Computed values

Compound, Space group, Theory, Remark, Formation enthalpy [eV atom⁻¹]
Ga3N2Sb, P3m1, r²SCAN, doubtful: it includes the strain energy of another functional's geometry, -0.26